{"compound": "KRhSe2", "space_group": "C2/m, no. 12", "method": "PET-OMat-S (machine-learned potential)", "average volume per atom [Å3/atom]": 23.7}
{"compound": "Cs2AgCoI6", "space_group": "P-3m1, no. 164", "method": "DFT-PBEsol", "average volume per atom [Å3/atom]": 37.7}
{"compound": "Mg8Ga2SnPb", "space_group": "I4/mmm, no. 139", "method": "DFT (LDA)", "average volume per atom [Å3/atom]": 23.2}
{"compound": "CaPtNiGe2", "space_group": "F222, no. 22", "method": "DFT-PBEsol", "average volume per atom [Å3/atom]": 17.4}
{"compound": "HfCo2BGe", "space_group": "I4mm, no. 107", "method": "r²SCAN+rVV10", "average volume per atom [Å3/atom]": 11.9}
{"compound": "Lu2O2Se", "space_group": "P-3m1", "method": "DFT-PBEsol", "average volume per atom [Å3/atom]": 15.9}
{"compound": "rock salt yttrium monobismuthide", "space_group": "Fm-3m, no. 225", "method": "PET-OMat-S (machine-learned potential)", "average volume per atom [Å3/atom]": 31.9}
{"compound": "Ba3SiS3O2", "space_group": "Cmm2, no. 35", "method": "DFT-HSE06", "average volume per atom [Å3/atom]": 25.7}